Relaxed structures from a DFT study of the gas-phase silylation Ti(CH3CH(CH3)O)4 + SiH4 → Ti(CH3CH(CH3)O)3(SiH3) + CH3CH(CH3)OH

They can include metastable forms and fragments. Learned potentials proposed many of the starting structures.

The products' complex (12 C, 32 H, 4 O, 1 Si and 1 Ti atoms, singlet), relaxed in ωB97X-D3(BJ):
50
pbc="F F F"
Ti -0.282 -0.293 0.438
C 2.971 0.794 2.261
H 2.888 -0.294 2.408
H 3.475 0.98 1.299
H 3.595 1.208 3.068
C 1.589 1.436 2.267
H 1.107 1.24 3.243
C 1.635 2.939 2.021
H 2.23 3.442 2.799
H 0.621 3.366 2.028
H 2.094 3.15 1.041
O 0.786 0.832 1.274
C -1.818 -2.293 -2.604
H -2.7 -1.648 -2.756
H -1.859 -3.102 -3.35
H -0.912 -1.693 -2.768
C -1.804 -2.875 -1.197
H -2.73 -3.452 -1.023
C -0.606 -3.765 -0.922
H -0.61 -4.622 -1.612
H -0.636 -4.147 0.109
H 0.327 -3.2 -1.063
O -1.789 -1.817 -0.213
C 1.763 1.193 -2.145
H 1.42 1.887 -1.363
H 1.033 1.209 -2.97
H 2.732 1.553 -2.527
C 1.888 -0.217 -1.579
H 2.601 -0.198 -0.734
C 2.383 -1.221 -2.614
H 1.688 -1.264 -3.469
H 2.454 -2.226 -2.173
H 3.379 -0.936 -2.99
O 0.627 -0.65 -1.092
C -3.705 2.004 1.195
H -4.282 1.804 0.277
H -3.994 1.262 1.955
H -3.976 3.006 1.565
C -2.211 1.914 0.907
H -1.657 2.125 1.842
C -1.763 2.91 -0.158
H -2.281 2.707 -1.109
H -1.984 3.945 0.148
H -0.678 2.826 -0.329
O -1.903 0.593 0.492
Si 0.237 -2.006 2.282
H -0.768 -3.087 2.528
H -2.561 -1.237 -0.291
H 1.523 -2.724 1.987
H 0.463 -1.358 3.615
